Simulation summary

Formula, Space group, Case, Theory, Remark, Conduction-band effective mass [m_e]
Rb3Ag2I5, Immm, -, LDA, -, 0.26
rhombohedral BaLa₂HfO₆, R3, -, r2SCAN, -, 0.60
YSc2In2N5, Imm2, -, r2SCAN, -, 0.85
Mg4ZnO5, R-3m, -, r2SCAN, -, 0.41
K2RbPS4, I-42m, -, r2SCAN, -, 0.82
triclinic Y₄Lu₂WO₁₂, P1̄, -, r2SCAN, doubtful, 4.19
orthorhombic Ca₂Zn₂AsS₂Cl, Imm2, -, r2SCAN+D3(BJ)-ATM, -, 0.25
LaPdSb, F-43m, -, r2SCAN+SOC, -, 0.47
rhombohedral RbTlBa₂Cl₆, R3, -, PBEsol, -, 1.21
orthorhombic BaRaSe₂, Pmmn, "superlattice, 2/2 stacking", PBEsol, doubtful, 0.41
NaNbS3, Amm2, -, r2SCAN, -, 0.47
LiHTe, P21/m, -, PBEsol, -, 0.30
rhombohedral MgCN₂ (magnesium carbodiimide), R3̄m, at p = 8 GPa, PBEsol, -, 0.96
monoclinic BaSr₃H₆Br₂, Cm, -, optPBE-vdW, doubtful, 0.56
monoclinic Cu₂CdSiS₂Se₂, C2, -, HLE17, -, 0.21
orthorhombic Sn₂GeSiO₈, Cmm2, -, r2SCAN-L, -, 0.26
cubic NbCoSi, F4̄3m, -, r2SCAN, -, 0.23
monoclinic Mg₂La₂CuAgP₄, Cm, -, r2SCAN, doubtful, 0.52
rhombohedral InSiTe₃, R3̄, -, HSE06+D3(BJ), doubtful, 0.36
trigonal RbCsPtC₂, P3m1, -, r2SCAN, -, 0.34
rhombohedral KMg₂BO₃Br₂, R32, -, PBEsol+U, -, 0.44
monoclinic Sr₅N₂S₂, C2/m, -, r2SCAN, -, 0.32
Cs2AuI, P4/mmm, -, PBEsol, doubtful, 0.41
Be2Cd3STe4, Imm2, -, PBEsol, -, 0.13
rhombohedral AgSnP, R3m, -, r2SCAN, -, 0.22
monoclinic Cs₂RbKCl₂F₂, P2/m, -, PBEsol, -, 0.45
TlPS2Se2, P1, -, HSE06, doubtful, 0.48
rhombohedral BaSrSTe, R3m, -, optB88-vdW, -, 0.41
monoclinic Cu₂ZnCdV₂O₈, C2/m, -, r2SCAN, doubtful, 5.76
rhombohedral H₄SnNI₃, R3, -, sX-LDA, -, 0.29
GaAl4N5, I4/m, -, AK13, -, 0.54
monoclinic Al₄Se₃S₃, Cm, -, LDA, doubtful, 0.40